Formula & Space group & System & Method & Remark & Result \\
\hline
hcp Ag & P63/mmc & Si substituting for Ag, 1 in 36 & r²SCAN & - & a-axis length 2.899 Å; unit-cell edge length c 4.737 Å; mean dopant–neighbour distance over the 12 closest atoms 2.877 Å; ΔV$_{atom}$/V$_{atom}$ -0.738 % \\
RuOCl$_2$ & - & iron at the ruthenium position in a sheet, 11.1% Fe-doped, at an in-plane biaxial strain of -1% & GGA-PBE & doubtful: the k-mesh, or the interpolation on it, may be too coarse & workfunction 5.94 eV \\
cubic Li$_2$AgAl & F$\bar{4}$3m, #216 & (110)-oriented surface, 11.0 Å thin film & PET-OMat-S (machine-learned potential) & - & E$_{surf}$ 0.82 J/m^2 \\
monoclinic HfSnGeSiO$_8$ & C2, #5 & - & GGA-PBEsol & doubtful & m$_h$* (harmonic average over directions) 1.303 m₀ \\